DFT results

crystal & space group & functional & m$_h$* (3° from b) [m_e] & hole effective mass m$_h$* at 22° from the (100) normal [m_e] & effective mass of holes at 18° to the ab-plane normal [m_e] \\
\hline
C$_{15}$H$_{18}$N$_4$ & P$\bar{1}$, triclinic & r²SCAN+rVV10 & 2.9 & 8.7 & 31 \\